DFT results

When K7CaGd2B15O30 (#155) is calculated with r²SCAN+SOC, the magnetic anisotropy constant K is -0.012 MJ/m³ and the MAE is -0.030 meV per magnetic atom. We ran r²SCAN+SOC on Cr5Ga (#65) and found that its magnetic anisotropy constant K is 0.043 MJ/m³, its MAE is 0.0043 meV per magnetic atom, its μ₀H_a is 0.25 T, its magnetic hardness parameter κ is 0.54 and its upper limit of the energy product is 37 kJ/m³.